Compound & Case & Method & Remark & Interlayer shear mode of rigid layers [cm⁻¹] & Wavenumber of the rigid-layer breathing mode [cm⁻¹] \\
\hline
a parallel bilayer of CdI2 in AbC BcA stacking & sites lettered from the bottom, anions in capitals & rev-vdW-DF2 & not checked against measurements & 11.3 & 22.4 \\